Calculated properties

| Compound | Theory | Total energy with respect to the P6/mmm structure [meV per atom] |
|---|---|---|
| bcc Ti | PET-OMat-S (machine-learned potential) | 106.0 |